Calculated properties

| formula | case | functional | result |
|---|---|---|---|
| Os2Al3-type Ru2Al3(110) with one adsorbed F atom per cell | 155 Å² surface cell | r2SCAN | mean Al–F bond distance across the interface between added atoms and substrate 1.79 Å; mean Ru–F bond distance across the interface between added atoms and substrate 2.38 Å |
| CsCl-type IrAl(110) with one adsorbed F atom per cell | 101 Å² surface cell | r2SCAN | mean Al–F bond distance across the interface between added atoms and substrate 1.68 Å |